{"formula": "pristine Mo(110)", "case": "C atom (in C4H9S; bonded to 3 H and C) of reacted BuSH (split into C4H9S (on Mo) and H (on Mo)), surface coverage 0.89 nm⁻²", "xc": "PBEsol ΔSCF on r2SCAN+rVV10 geometries", "remark": "not checked against measurements; other products may be lower; the hole is probably overscreened in this small cell", "core-level C 1s binding-energy shift (relative to C bonded to 3 H and C in gaseous BuSH, after adding the adsorbate-free surface's work function) [eV]": -1.24}
{"formula": "gas-phase dissociative electron attachment e⁻ + AlMe(dmae) → Al(dmae) + CH3⁻", "case": "dmae: 2-dimethylaminoethoxo", "xc": "PBE0-D3(BJ)//ωB97X-D3(BJ)", "remark": "not checked against measurements", "thermochemical threshold energy at 0 K [eV]": 1.96}
{"formula": "AlN(0001) with a 3:4 ratio of adsorbed F to top-layer Al", "case": "surface F atom (bonded to Al; 0.2 Å below the adsorbate-free surface's top heavy atom) beside reacted HCl (split into Cl (on Al) and H (on F)), surface coverage 1.00 nm⁻²", "xc": "r2SCAN+rVV10", "remark": "the slab has an unscreened polarization field; other products may be lower", "bond length F-Al [Å]": 1.70}
{"formula": "amorphous InGaZnO4", "case": "H atom (neighbours Ga at 1.66 Å (which has 3 O), Zn at 1.86 Å (3 O); nearest O at 2.74 and 2.77 Å) at an O vacancy holding one H (charge +1; as H on metal; the missing O was bonded to 1 In, 1 Ga and 1 Zn; nearest metals Ga at 2.0 Å, Zn at 2.0 Å, In at 2.5 Å, Zn at 3.2 Å and In at 3.4 Å)", "xc": "r²SCAN", "remark": "such values missed their lab check, which had only other elements; a learned potential made the glass", "quadrupole coupling C_Q of ²H [MHz]": 0.050, "field-gradient asymmetry η": 0.52}
{"formula": "phosphosilicate glass (PSG) with P:Si = 1:8 (Si32P4O74 model)", "case": "reaction P-O + H2 → P-H + H-O of one molecule with one P-O bond, one typical scissile bond of 1.57 Å, first coordination shell of the attacked P: 4 O, of the leaving O: 1 P and 1 Si subtending 153°", "xc": "r2SCAN+rVV10", "remark": "the glass is a bond-switching model; the highest of 2 saddles; the H passes by way of another atom; a higher saddle may lie on the way", "zero-point correction to the transition-state energy (relative to the free gas and the empty glass) [eV]": 0.14}
{"formula": "zinc-blende GaAs", "case": "Cl dopant on an As site (Cl(As)), charge state +2, free-carrier scattering neglected, defect concentration 1 × 10²⁰ cm⁻³", "xc": "PBEsol (partly with r2SCAN force constants) + T-matrix and Boltzmann transport", "remark": "the same calculation in r2SCAN missed its lab check on dopants that give free carriers; the defect's scattering is probably a little low", "lattice thermal conductivity at 200 K [W/(m K)]": 24.4, "lattice thermal conductivity at 400 K [W/(m K)]": 14.4, "lattice thermal conductivity at 600 K [W/(m K)]": 10.2}
{"formula": "CH2OH(a) → CH2(a) + OH(a) at the Al-terminated RuAl(100) surface", "xc": "rev-vdW-DF2", "remark": "not checked against measurements", "reaction energy (each species adsorbed separately) [eV]": -0.83}
{"formula": "Be,O-codoped wurtzite AlN with 4.17% of the cation sites occupied by Be and 4.17% of the anion sites by O", "case": "zero pressure, single Al46Be2N46O2 SQS realization, uniform (no nucleation or domain walls) switching through the layered hexagonal structure", "xc": "DFT-LDA", "remark": "the same calculation in r2SCAN+rVV10 missed its lab check; real films switch at far lower fields", "intrinsic coercive field from the path's steepest slope (forward) [MV/cm]": 27.6, "intrinsic coercive field from the path's steepest slope (backward) [MV/cm]": 28.0}
{"formula": "polar Pca2₁ HfO2 with cation-site Y and anion-site F fractions of 3.12% and 1.56% respectively", "case": "cell relaxed to zero stress, single Hf31YO63F SQS, all units switched together via the tetragonal structure", "xc": "r2SCAN+rVV10", "volume per cation site (at the transition state) [Å³]": 33.31, "theoretical band gap (at the transition state) [eV]": 5.22}
{"formula": "amorphous SiO2 film surface with an areal OH density of 4.1/nm²", "case": "reaction C3H9Si* + H2O → C3H10OSi + H* at a full inhibitor layer of (dimethylamino)trimethylsilane (bound by SiMe3(NMe2) + H* → SiC3H9* + C2H7N; 2.8 per nm²), 10 Pa gas pressure, 1.45 nm² cell", "xc": "transition-state theory on ωB97M-V//r2SCAN+rVV10", "remark": "r2SCAN+rVV10 missed its lab check on layers' densities and losses; one patch of a glass that a learned potential made; the slab has a lower form", "Arrhenius activation energy of the reaction from the adsorbed state (250 °C) [eV]": 1.72, "log10 of the rate constant of the reaction from the adsorbed state in s⁻¹ (250 °C)": -5.1, "log10 of the reverse rate constant in s⁻¹ (250 °C)": -1.5, "log10 of the reaction probability per collision (250 °C)": -16.3}
{"formula": "Ir(CO)3* dissociation into Ir(CO)2* and CO* on the Al/Ir-terminated IrAl(110) surface", "xc": "rev-vdW-DF2", "remark": "this method missed its lab check", "activation barrier from the adsorbed reactant [eV]": 0.12}
{"formula": "InP (F-43m) with Be replacing 3.12% of the In atoms (6.1×10²⁰ cm⁻³)", "case": "neutral dopants in a periodic supercell, undoped r2SCAN+rVV10 lattice parameters", "xc": "r²SCAN", "remark": "the same calculation in HSE06 missed its lab check", "change from spin-orbit coupling in the optical effective mass (undoped host with as many holes in rigid bands) [%]": 7}
{"formula": "the aqueous equilibrium [Ta(C6H4O2)(OH)3(H2O)] ⇌ [TaO(C6H4O2)(OH)2(H2O)]⁻ + H⁺", "case": "ligand, in any protonation state: catecholate", "xc": "r2SCAN-D4/SMD//B3LYP-D4 with no outer waters and a literature proton hydration energy", "remark": "the same calculation in ωB97M-V/SMD missed its lab check; the method's mean absolute error on like measurements is 4.0 log units", "pKa at 25 °C": 5.7}
{"formula": "a (001) superlattice of perovskite SrTiO3 and LaAlO3", "case": "1 and 1 cation planes in turn, stress-free, space group P4bm, pseudocubic axes a ≤ b", "xc": "r2SCAN+rVV10", "remark": "not checked against measurements", "lattice constant a [Å]": 3.825, "lattice constant b [Å]": 3.825, "lattice constant c [Å]": 3.866, "volume per formula unit [Å³]": 56.55, "mean bond angle at the anions that join octahedra [degrees]": 170.9}
{"formula": "gas-phase dissociative electron attachment e⁻ + GeMe3(SiH3) → GeMe2(SiH3) + CH3⁻", "xc": "CCSD(T)//ωB97X-D3(BJ)", "remark": "not checked against measurements", "thermochemical threshold energy at 0 K [eV]": 3.27}
{"formula": "gas-phase protolysis Rh(CH2CHCHCH2)Cp + N2H4 → Rh(CH2CHCHCH2)(NH2NH) + CpH", "xc": "ωB97X-D3(BJ)", "Rh-N distance (new bond in the first product) [Å]": 1.99, "Rh-N Mayer bond order (new bond in the first product)": 1.22, "Hirshfeld charge on the Rh in the first product [e]": 0.24, "H-C distance (new bond in the second product) [Å]": 1.11, "H-C Mayer bond order (new bond in the second product)": 0.92}
{"formula": "amorphous phase of In-Ga-Zn-O with 4:1:1 cation stoichiometry", "case": "O atom (bonded to 3 In and 1 Zn; 2.82 Å from the defect) at an O vacancy (charge 0; the missing O was bonded to 2 In, 1 Ga and 1 Zn; nearest metals Ga at 1.3 Å, In at 2.0 Å, In at 2.4 Å, Zn at 2.5 Å and In at 3.5 Å)", "xc": "HSE06 on r2SCAN geometries", "remark": "such values missed their lab check; a learned potential made the glass", "quadrupole coupling C_Q of ¹⁷O [MHz]": -4.31}
{"formula": "Cl* on clean TiN(100)", "case": "coverage of 0.86 nm⁻²", "xc": "rev-vdW-DF2", "shortest bond from adsorbate Cl to surface Ti [Å]": 2.36}
{"formula": "clean Si(001)-(2×1) surface, ε_xx = ε_yy = −3.0%", "case": "reaction Ge2H6(g) → GeH3* + GeH3* (dissociative adsorption; the two halves go to facing atoms of two dimer rows) at whichever two nearby dimer atoms give the lowest path (bare Si and bare Si), A = 2.22 nm² per surface cell", "xc": "RPBE//r2SCAN+rVV10", "remark": "not checked against measurements", "adsorption energy before reaction (negative if bound) [eV]": 0.04, "reaction energy (from the separated reactants to the product, at the best site found) [eV]": -1.64}
{"formula": "SiH2(NEt2)2 adsorbed on fluorinated monoclinic HfO2(-111), with 18.3 F per nm²", "case": "coverage 0.57 per nm², intact", "xc": "RPBE-D3//r2SCAN+rVV10", "remark": "not checked against measurements; the surface is metastable, as it has a lower form; a bond of the surface opens", "adsorption energy (negative if bound) [eV]": -1.62}
{"formula": "one Ti atom on free-standing graphene with a single C vacancy, at 4% biaxial tension", "xc": "HSE06+rVV10 on r2SCAN+rVV10 geometries", "remark": "the same calculation in r2SCAN+rVV10 missed its lab check; the saddle is unconfirmed", "energy relative to the free atom (at the transition state for passing through) [eV]": -6.04, "energy relative to an adatom on the pristine sheet (at the transition state for passing through) [eV]": -4.19}
{"formula": "HF-induced splitting of Ga(OH)2(H2O)-OGa(OH)2(H2O) (Ga2O3 model cluster) at its Ga–O bond under aqueous conditions", "case": "3 additional explicit water molecules, 1 M etchant, pathway in which the metal first binds the incoming group", "xc": "ωB97M-V/C-PCM//B3LYP-D4", "remark": "this method missed its lab check; includes the metal's uptake of water; the metal may hold too few waters; forms with a further bridge, which can be much lower, were left out", "Gibbs energy of the reactant complex relative to the separated reactants (25 °C) [kJ/mol]": -5.9, "Gibbs energy of the first transition state relative to the separated reactants (Ga-F forms, 25 °C) [kJ/mol]": 23.7, "Gibbs energy of the intermediate relative to the separated reactants (with the bond whole and a new group other than water on the metal, 25 °C) [kJ/mol]": -32.8, "Gibbs energy of the second transition state relative to the separated reactants (Ga-O breaks, 25 °C) [kJ/mol]": -3.1, "Gibbs energy of the product complex relative to the separated reactants (25 °C) [kJ/mol]": -18.2}
{"formula": "P21/c HfO2 with 6.25% of the cations replaced by Al and 6.25% by Nb", "case": "0% biaxial strain relative to the polar phase's (001) plane, lowest-energy orientation for this phase, one Hf28Al2Nb2O64 SQS cell", "xc": "r²SCAN", "remark": "not checked against measurements", "mean static permittivity (at fixed strain)": 19.1, "static permittivity normal to the film (at fixed strain, with its long axis along the film's normal and its twofold axis in the film's plane)": 15.9, "mean optical permittivity": 4.64, "lowest principal static permittivity (at fixed strain)": 15.6, "middle principal static permittivity (at fixed strain)": 20.5, "highest principal static permittivity (at fixed strain)": 21.1}
{"formula": "amorphous Si3N4 (4.3 NH2 and 4.3 NH per nm²) with MoCl5 chemisorbed at a surface N-H site as N-MoCl4* after loss of HCl", "case": "reaction MoCl4* + H2 → MoHCl3* + HCl, A = 1.16 nm² per cell", "xc": "rev-vdW-DF2//r2SCAN+rVV10", "remark": "not checked against measurements; its edge-sharing tetrahedra may be unusually reactive; one patch of a glass that a learned potential made; the adsorbed by-product has given its proton to another atom; the precursor's own reaction is doubtful; the slab has a lower form", "reaction energy (from the separated reactants to the adsorbed products) [eV]": 0.61, "desorption energy of the gaseous product [eV]": 0.34}
{"formula": "exchange reaction TiI4(g) + TiCl4(g) → TiClI3(g) + TiCl3I(g)", "xc": "transition-state theory with Eckart tunneling on ωB97M-V//ωB97X-D3(BJ)", "remark": "not checked against measurements", "log10 of the reaction probability per collision (100 °C, high-pressure limit)": -7.8, "log10 of the reaction probability per collision (200 °C, high-pressure limit)": -7.4, "log10 of the reaction probability per collision (300 °C, high-pressure limit)": -7.0, "log10 of the reaction probability per collision (400 °C, high-pressure limit)": -6.8}
{"formula": "am-Al2O3 with a surface F concentration of 7.2 at./nm²", "case": "F atom (bonded to H, and to Al of the surface; donating an H bond to F) of intact adsorbed HF, surface coverage 0.90 nm⁻²", "xc": "r2SCAN ΔSCF on r2SCAN+rVV10 geometries", "remark": "not checked against measurements; one small patch, and a learned potential made the glass; the surface is metastable, as it has a lower form; at best metastable, as a reacted form is lower; a bond of the surface opens", "core-level F 1s binding-energy shift (relative to F bonded to H in gaseous HF) [eV]": -0.09, "initial-state part of the F 1s shift (relative to F bonded to H in gaseous HF) [eV]": 1.99, "final-state (screening) part of the F 1s shift (relative to F bonded to H in gaseous HF) [eV]": -2.08}
{"formula": "single Cu adatom on one pseudomorphic layer of Au grown on Ru(0001)", "xc": "RPBE", "remark": "the same calculation in r2SCAN+rVV10 missed its lab check on metal adatoms; the added element's arrangement is assumed", "adsorption energy from the free atom (negative if bound) [eV]": -1.972}
{"formula": "substrate-free Hf0.5Zr0.5O2 film with a thickness of 8 cation layers, cut parallel to the (011) plane of the polar Pca21 crystal", "case": "P ∥ c, alternating Hf/Zr planes, 1 H2O(ads)/37 Å² on each face", "xc": "r2SCAN+rVV10", "remark": "not checked against measurements; it may have no barrier to the lower form; only metastable", "polar displacement in the film's middle as a share of the bulk's (along the bulk's direction) [%]": 64, "polar displacement of the cations relative to the anions in the film's middle (in-plane magnitude) [Å]": 0.194, "polar displacement of the cations relative to the anions in the film's middle (toward the positive face) [Å]": 0.067}
{"formula": "the product complex of the gas-phase silylation Rh(C2H4)2(acac) + Si2H6 → Rh(C2H4)2(SiH3) + SiH3OC(CH3)(CHC(CH3)(O))", "case": "singlet; acac: acetylacetonate", "xc": "ωB97X-D3(BJ)", "Rh-O distance (bond that the reaction breaks) [Å]": 3.33, "Rh-O Mayer bond order (bond that the reaction breaks)": 0.00, "Si-Si distance (bond that the reaction breaks) [Å]": 3.91, "Si-Si Mayer bond order (bond that the reaction breaks)": 0.06, "Rh-Si distance (bond that the reaction forms) [Å]": 2.30, "Rh-Si Mayer bond order (bond that the reaction forms)": 0.96}
{"formula": "Sn-doped 3C-SiC (F-43m, 7.6×10²⁰ cm⁻³, 1.56% of C sites substituted)", "case": "neutral dopants in a periodic supercell, undoped r2SCAN lattice parameters", "xc": "r²SCAN", "remark": "not checked against measurements", "mean linear lattice strain if the cell were freed [%]": 0.606, "linear lattice strain per dopant density [Å³]": 8.02, "theoretical change in the band gap from the dopants' lattice strain alone [eV]": 0.012}
{"formula": "gas-phase dissociation GaMe2(OSiH3)⁺ → GaMe(OSiH3) + CH3⁺", "xc": "ωB97M-V//ωB97X-D3(BJ)", "remark": "not checked against measurements", "dissociation energy at 0 K [eV]": 3.77}
{"formula": "diffusion of the Al self-interstitial along the coincidence interface of RuAl(110) with Ta-terminated WC-type TaN(0001)", "case": "periodic interface cell with 6:10 surface cells, 24.7° between the lattices, TaN strain 1.6% × -0.5%", "xc": "GGA-PBEsol", "remark": "the same calculation in r2SCAN missed its lab check; an idealized interface; the defect's lowest form includes an antisite, and might come apart", "segregation energy from the same defect in bulk RuAl (negative if bound) [eV]": -1.70}